DFT results

When the (11-20) surface of Na2SrO2 [P-3m1] (11.2 Å film) is calculated with DFT-PBEsol, the E_vac − E_CBM is 1.67 eV.